First-principles data

Task: estimate the DFT-HSE06 result for LiNbCoAl (F-43m) (-2.4% uniaxial strain along [110]).
Answer: volume per atom 12.6 Å³ per atom

Task: estimate the BEEF-vdW result for tetragonal SrRuAs (P4/nmm).
Answer: electronic density of states near the Fermi level (within about 0.2 eV) 0.628 states/eV per atom